We ran r²SCAN on a (101) slab of tetragonal Al₂TeO₆ in P4₂/mnm (outermost layer O, subsurface Al, O, O and Te) and found that its surface formation energy is 1.5 J m⁻².

When a (001) slab of monoclinic SbAsTe₃ in C2/m (outermost layer As, subsurface Te) is calculated with r2SCAN+rVV10, the surface formation energy is 0.3 J m⁻².